{"compound": "H interstitial in amorphous In-Al-O (In:Al = 2:1)", "system": "+1 charge, hydroxyl H on an O linked to Al at 1.97 Å and In at 2.25, 2.60 Å, next O at 2.4 Å from H", "method": "r²SCAN", "remark": "a learned potential made the glass; this method's wavenumbers just missed their lab check", "harmonic vibrational frequency of the O-H stretch [cm⁻¹]": 3664, "O–H bond distance [Å]": 0.969, "Bader charge of H [e]": 0.56}
{"compound": "the reaction SiBr* → Br* + Si* on Si-terminated ZrSi2(021) (axes c < a < b)", "method": "r2SCAN+rVV10//rev-vdW-DF2", "remark": "the same calculation in rev-vdW-DF2 missed its lab check", "transition-state energy relative to the adsorbed reactant [eV]": 0.64}
{"compound": "polar orthorhombic (Pca21) Hf0.5Zr0.5O2 with Sc on 9.38% of the cation sites and P on 9.38% of the cation sites", "system": "stress-free, one quasi-random Hf13Zr13Sc3P3O64 cell, single domain, axis 1 the long one and 3 along the polarization as counted from fluorite", "method": "r2SCAN+rVV10", "remark": "not checked against measurements", "C11 [GPa]": 290, "C22 [GPa]": 320, "C33 [GPa]": 335, "C23 [GPa]": 143, "C13 [GPa]": 102, "C12 [GPa]": 122}
{"compound": "initially bare ZrN(100), after replacing 1.2 N per nm² by O", "system": "0.84 nm² cell", "method": "r2SCAN+rVV10", "electron work function [eV]": 2.33, "work function change relative to the unmodified surface [eV]": 0.04}
{"compound": "Y-substituted polar orthorhombic Hf0.5Zr0.5O2 with Y on 12.5% of cation sites and 3.12% of the O sites vacant to compensate it", "system": "(001) layer under equibiaxial strain of -2%, one Hf14Zr14Y4O62 special quasi-random cell, domain-wall-free switching through Pbcm with oxygen displaced across the cation layers", "method": "HSE06 on r2SCAN+rVV10 geometries", "theoretical bandgap (at the transition state) [eV]": 4.8}
{"compound": "the reaction CH3C(CH2)CH3* → CH3C(CH)CH3* + H* on Al-terminated D023-ZrAl3(110)", "method": "rev-vdW-DF2", "remark": "this method missed its lab check", "transition-state energy relative to the adsorbed reactant [eV]": 1.32, "saddle-point energy with respect to the gaseous reactant [eV]": 0.44}
{"compound": "gaseous Ti(SMe)4", "system": "name: tetrakis(methanethiolato)titanium", "method": "G0W0@ωB97X-D3(BJ)//ωB97X-D3(BJ)", "remark": "not checked against measurements", "BE of occupied level 1 (levels counted from the highest, degeneracies grouped) [eV]": 8.9, "BE of occupied level 2 (levels counted from the highest, degeneracies grouped) [eV]": 9.4, "BE of occupied level 3 (levels counted from the highest, degeneracies grouped) [eV]": 10.0, "BE of occupied level 4 (levels counted from the highest, degeneracies grouped) [eV]": 10.2, "BE of occupied level 5 (levels counted from the highest, degeneracies grouped) [eV]": 10.3, "BE of occupied level 6 (levels counted from the highest, degeneracies grouped) [eV]": 12.5}
{"compound": "amorphous In-Ga-Zn oxide (In:Ga:Zn = 3:2:1)", "system": "Zn atom (neighbours O at 1.98, 1.99, 2.01 and 2.01 Å; nearest metal Ga at 3.29 Å; 2.78 Å from the defect) at interstitial H (charge +1; as a hydroxyl; nearest metals Ga at 2.5 Å, In at 2.7 Å, Zn at 2.8 Å, Ga at 3.1 Å and In at 3.1 Å)", "method": "r2SCAN ΔSCF", "remark": "not checked against measurements; a learned potential made the glass; includes a lasting rearrangement of the glass; without the cell's charged background, about 0.2 eV higher per unit of positive charge", "Zn 2p core-level binding energy shift relative to the Zn average in the defect-free film [eV]": 0.29}
{"compound": "CH3CH2OH* → CH2CH2OH* + H* on Rh(111) with 2.5 nm⁻² of preadsorbed N,N'-dimethylacetamidinate", "system": "1.57 nm² cell, Me-amd: N,N'-dimethylacetamidinate", "method": "harmonic transition-state theory on RPBE//rev-vdW-DF2", "remark": "any barrier to entering the layer is left out", "common logarithm of the reaction probability per surface collision from the gas phase at 300 °C, layer blocking not included": -15.7}
{"compound": "CCCC(CF3)O adsorbate on Al/Cu-terminated θ-phase CuAl2(101)", "method": "optB88-vdW//rev-vdW-DF2", "remark": "the same calculation in rev-vdW-DF2 missed its lab check; the surface itself rearranges", "E_f (vs. CH4(g), H2O(g), HF(g), H2(g)) [eV]": 8.55}
{"compound": "the third transition state in the aqueous oxidation of the Si-Sn bond of SiH3-SnH3 (a cluster model of SiGeSn) by HO2⁻", "system": "3 further explicit waters, etchant at 1 mol/L, multistep oxidation; at this point: Sn-O forms and O-O breaks", "method": "ωB97M-V/SMD//B3LYP-D4", "IAO partial charge of the central Si [e]": 1.02, "partial charge on the leaving tin from intrinsic atomic orbital analysis [e]": -0.19}
{"compound": "bare W(110)", "system": "one impact of a neutral 50 eV Ar atom, incident at 30° from the normal, on a line that passes 0.55 Å from W at the top and 0.63 Å from W 2.1 Å below the top, slab at 0 K, depths below the host's highest atom, negative above it", "method": "r2SCAN molecular dynamics", "remark": "one trajectory, not a mean", "depth of the impinging particle after 0.8 fs of simulation time [Å]": -4.16, "depth of the impinging particle after 5 fs of simulation time [Å]": -3.59, "depth of the impinging particle after 9.2 fs of simulation time [Å]": -3.03, "depth of the impinging particle after 13.4 fs of simulation time [Å]": -2.47, "depth of the impinging particle after 17.6 fs of simulation time [Å]": -1.91, "depth of the impinging particle after 22.2 fs of simulation time [Å]": -1.37}
{"compound": "glassy Ga2O3", "system": "O atom (bonded to 3 Ga; 3.69 Å from the defect) at interstitial H (charge +1; as a hydroxyl; nearest metals Ga at 2.4 Å, Ga at 2.5 Å, Ga at 2.5 Å, Ga at 2.6 Å and Ga at 3.0 Å)", "method": "r²SCAN", "remark": "not checked against measurements; a learned potential made the glass; without the cell's charged background, about 0.2 eV higher per unit of positive charge; with the core hole its sign may differ", "O 1s binding energy shift in the initial-state approximation, relative to the O mean in the pristine film [eV]": 0.25, "initial-state contribution to the O 1s binding energy shift, referenced to the same atom with no defect present [eV]": 0.07}
{"compound": "gaseous BCl2(hmds)", "system": "name: (bis(trimethylsilyl)amino)dichloroborane", "method": "B2GP-PLYP-D3(BJ)//ωB97X-D3(BJ)", "vertical IE [eV]": 9.39}
{"compound": "RuCl4* dissociating into RuCl3* and Cl* on Ru/Si-terminated RuSi (CsCl type) (110) precovered with 7.2 CH3 per square nanometre", "system": "periodic surface cell of 0.97 square nanometres", "method": "rev-vdW-DF2", "remark": "this method missed its lab check on clean surfaces' barriers; the saddle has no imaginary mode on a rigid slab; the surface itself rearranges; the layer rearranges into a higher form than its reference, and a lower one may exist", "saddle-point energy with respect to the gaseous reactant [eV]": -1.06, "transition-state destabilization relative to the clean surface, both energies referenced to the gas (positive = less stable) [eV]": 2.92}
{"compound": "gaseous AsCl2(OEt)", "system": "name: dichloro(ethoxy)arsine", "method": "binary-encounter-Bethe (BEB) theory on G0W0 levels//ωB97X-D3(BJ)", "remark": "not checked against measurements", "position of the maximum in the electron ionisation cross-section [eV]": 72}
{"compound": "gas-phase formation of In(NH2)3 and CH4 from In(CH3)(NH2)2 and NH3 by protonolysis", "method": "transition-state theory with Eckart tunneling on ωB97M-V//ωB97X-D3(BJ)", "remark": "this method missed its lab check on rates", "log₁₀ of the rate coefficient in cm³ molecule⁻¹ s⁻¹ at 100 °C in the high-pressure limit": -27.7, "log₁₀ of the rate coefficient in cm³ molecule⁻¹ s⁻¹ at 200 °C in the high-pressure limit": -24.9, "log₁₀ of the rate coefficient in cm³ molecule⁻¹ s⁻¹ at 300 °C in the high-pressure limit": -23.0, "log₁₀ of the rate coefficient in cm³ molecule⁻¹ s⁻¹ at 400 °C in the high-pressure limit": -21.5}
{"compound": "SiO2 on Si0.5Ge0.5(001) strained to Si", "system": "interstitial H (charge 0; spin moment 1 μB; 0.6 Å into the amorphous SiO2 from the interface; nearest its centre are H at 0.0 Å, Si at 1.5 Å and O at 2.5 Å) in a stack", "method": "PBEsol on HSE06 geometries", "remark": "atoms' shifts narrowly missed their lab check; one small model of the interface; the alloy is an ordered stand-in; includes a wider rearrangement of the stack", "change in initial-state O 1s binding energy caused by the defect at one atom 3.6 Å from its centre [eV]": 0.02, "change in initial-state Si 2p binding energy caused by the defect at one atom 3.6 Å from its centre [eV]": 0.07}
{"compound": "fluorinated α-Al2O3(0001), θ(F) = 15.3 nm⁻²", "system": "reaction Al(NH2)2* + F* → Al vacancy + AlF(NH2)2(g) at a top Al atom (originally bonded to 3 O and 3 F), in-plane supercell area: 1.37 nm2", "method": "rev-vdW-DF2//r2SCAN+rVV10", "remark": "not checked against measurements; a state may be metastable", "E_des of the etch product [eV]": 4.23}
{"compound": "Si on Hf's site near the interface of HfO2 on Si(001)", "system": "2.4 Å into the amorphous HfO2 from interface 2, the lower (001) face of Si against HfO2, at a site bonded to 7 O, Fermi level at the VBM of Si, against Si and hcp Hf", "method": "r²SCAN", "remark": "one site in one model; not checked against measurements", "E^f (q = 0) [eV]": 3.38}
{"compound": "Si vacancy close to the SiO2/strained Si0.75Ge0.25(110) interface (in-plane lattice constant of Si)", "system": "0.8 Å from interface 1 on the Si0.75Ge0.25 side, at a site with 1 O and 3 Si nearest neighbours", "method": "HSE", "remark": "one site in one model; includes a wider rearrangement of the stack; a charge may be bound only by the small cell; this method missed its lab check", "U_eff (q = 0) [eV]": 0.64, "U_eff (q = -1) [eV]": 0.63}
{"compound": "rutile GeO2", "system": "Os-for-Ge substitution, charge 0, spin 1, about D2h symmetry, nucleus: O with 3 Ge at 1.86 to 1.93 Å, 3.47 Å from the atom with the most spin, mean of 4 alike", "method": "DD-PBE0 on HSE06 geometries", "¹⁷O Fermi contact term [MHz]": -1.39, "anisotropic ¹⁷O hyperfine coupling constant b (A∥ = a + 2b) [MHz]": -0.30, "nuclear quadrupole coupling constant of ¹⁷O [MHz]": 8.00, "Voronoi spin population of the atom [electrons]": 0.001}
{"compound": "bare Pt(111)", "system": "surface Pt atom (bonded to 9 Pt, and to C of the adsorbate; 0.2 Å above the adsorbate-free surface's top heavy atom; one of 2 alike) beside the adsorbed product of the step Et* → CH2=CH2* + H* (earlier: Et is adsorbed alone), coverage 0.94 per nm²", "method": "r2SCAN ΔSCF on r2SCAN+rVV10 geometries", "remark": "the program warned about the relaxation's electronic state; the product may have lower forms", "Pt 4f7/2 BE (vs. E_F, one-point calibration to experiment) [eV]": 71.40, "XPS chemical shift of Pt 4f7/2 from the substrate component [eV]": 0.34, "initial-state contribution to the Pt 4f7/2 core-level shift relative to the substrate peak [eV]": -0.08, "ΔBE_final(Pt 4f7/2) vs. substrate peak [eV]": 0.42}
{"compound": "initially bare Au(111), after adsorbing 20.6 O per nm²", "system": "0.87 nm² cell", "method": "r2SCAN+rVV10", "remark": "a rebuilt layer, which a real surface needn't reach", "mean Bader charge of lifted surface Au bonded to 3 O from the added atoms, before modification [e]": -0.04, "Bader charge after modification (mean), lifted surface Au bonded to 3 added O [e]": 0.83, "⟨d_Au–Au⟩ of intact back bonds prior to surface modification (lifted surface Au bearing 3 added O) [Å]": 2.899, "post-modification mean bond distance of intact back bonds to Au for lifted surface Au coordinated by 3 added O [Å]": 3.042}
{"compound": "AlI3 adsorbed on Al/Sc-terminated Al3Sc(111) precovered with 2.5 (MeCp) per nm²", "system": "periodic surface cell of 2.03 square nanometres", "method": "RPBE//rev-vdW-DF2", "remark": "the same calculation in rev-vdW-DF2 missed its lab check on clean surfaces; the surface itself rearranges; it may split as it lands; may include a further rebuilding of the surface; the clean surface's cell may differ in width", "change in adsorption energy relative to the clean surface (positive = weaker binding) [eV]": 1.70}
{"compound": "a-InGaZnO (In:Ga:Zn = 2:3:1)", "system": "In atom (bonded to 5 O; to 6 O without the defect; 2.46 Å from the defect) at interstitial H (charge -1; as H on metal; nearest metals In at 1.8 Å, Ga at 1.9 Å, In at 2.5 Å, Zn at 2.6 Å and In at 3.2 Å)", "method": "HSE06 on r2SCAN geometries", "remark": "such values missed their lab check, which had only other elements; a learned potential made the glass; usually not the lowest form at this charge", "¹¹⁵In nuclear quadrupole coupling constant (C_Q) [MHz]": -66}
{"compound": "tin in place of an palladium atom in amorphous Pd80Si20", "system": "average over sites", "method": "r²SCAN", "remark": "not checked against measurements; a learned potential made the glass; sites were chosen for an easy hop of the host's atom", "migration barrier into a neighboring Pd vacancy [eV]": 0.18}
{"compound": "amorphous In-Ga oxide (In:Ga = 1:5)", "system": "O atom (neighbours Ga at 1.88 Å (which has 5 O), Ga at 1.88 Å (4 O), Ga at 2.06 Å (5 O)), defect-free, quenched sample 5", "method": "r2SCAN ΔSCF", "remark": "not checked against measurements; a learned potential made the glass", "O 1s core-level binding energy shift relative to the O average in the defect-free film [eV]": -0.25}
{"compound": "β-Si3N4(0001) with 6.0 Si-H and 6.0 NH per nm²", "system": "etch step (*N)2(*NH)SiH + HF(g) → (*N)2SiHF···*NH2 (HF adding across the Si-N back bond (to *NH)), lateral cell size: 1.50 nm²", "method": "r2SCAN+rVV10", "pre-reaction highest occupied energy level of the slab with respect to vacuum [eV]": -5.15, "lowest unoccupied level of the slab relative to the vacuum level before reaction [eV]": -0.64, "out-of-plane dipole change per cell at the transition state (relative to the surface before reaction, positive outwards) [e Å]": -0.28}
{"compound": "reaction Sc(MeCp)3(g) + SiH4(g) → ScSi(s) + 3 cyclo[C(CH2)CHCHCHCH](g) + 7/2 H2(g)", "method": "r2SCAN+rVV10//rev-vdW-DF2", "remark": "this method missed its lab check, putting depositions too far uphill", "reaction energy (electronic) [eV]": 6.11, "Gibbs reaction energy at 200 °C, all gases at 1 bar each [eV]": 2.65, "Gibbs reaction energy at 300 °C, all gases at 1 bar each [eV]": 2.05, "Gibbs reaction energy at 400 °C, all gases at 1 bar each [eV]": 1.44}
{"compound": "CH2CHCH2* → CH2CHCH* + H* on Co/Si-terminated CoSi2(110)", "method": "optB88-vdW//rev-vdW-DF2", "remark": "not checked against measurements", "energy of reaction with all species adsorbed separately [eV]": -0.17}
{"compound": "elementary step W(CH3)6(ads) + H(ads) → W(CH3)5(ads) + CH4(ads) on tetragonal WSi2(112) (Si termination) precovered with 7.2 H nm⁻²", "system": "periodic surface cell of 1.24 square nanometres", "method": "rev-vdW-DF2", "remark": "this method missed its lab check on clean surfaces' barriers", "transition-state destabilization relative to the clean surface, both energies referenced to the gas (positive = less stable) [eV]": -0.34}